Simulation summary

With DFT (LDA), we obtain for Co3FeSi4 (No. 146) a net magnetic moment μ of 0.05 μB/atom.